First-principles data

## barium selenide (Immm)
r²SCAN+rVV10 results
modulus of elasticity in shear: 17 GPa
Young's modulus of elasticity: 45 GPa

## Cs₄(CN)I₃ (Cm)
r²SCAN, harmonic results
softest optical mode frequency at the Γ point (r2SCAN, negative for an unstable mode): 28 cm⁻¹
largest vibrational wavenumber at the Brillouin-zone centre (r2SCAN, LO shift omitted): 2121 cm⁻¹
minimum r2SCAN phonon frequency at cell-doubling zone-boundary points (negative if imaginary): 13 cm⁻¹
largest imaginary phonon frequency (r2SCAN, given as negative, 0 if none): 0 cm⁻¹
highest r2SCAN phonon frequency: 2122 cm⁻¹
mode-averaged phonon frequency ω_avg from the r2SCAN meta-GGA: 136 cm⁻¹

## cubic CaAuBi
r²SCAN+rVV10 results
K0: 61 GPa

## Cr6Ga2GeCN2 (R-3m)
DFT (r2SCAN) results
K0: 135 GPa

## Ge2Si3Se5 (Pnma)
r²SCAN+rVV10 results
ΔHf: -0.07 eV atom⁻¹

## PtCrTe₂ (C2/m)
DFT (r2SCAN) results
mass density: 8.81 g/cm^3
ΔE vs. competing phases: 172 meV/atom
cohesive energy per atom: 3.70 eV atom⁻¹
density of states at the Fermi level: 0.35 per eV per atom

## ZnHfMoO6 (Pbcn)
DFT (r2SCAN) results
calculated energy band gap: 2.96 eV

## Al₂TiS₄ (Pnma)
HSE06+D3 results
ΔHf: -1.34 eV atom⁻¹